Calculated properties

[HSE06 hybrid DFT] half-Heusler TiPtGe (F-43m), Mg replacing Pt, on 1 of 8 sublattice sites: calculated HOMO-LUMO gap = 0.000 eV, total magnetic moment per cell = 2 μB, maximum local spin moment = 0.521 μB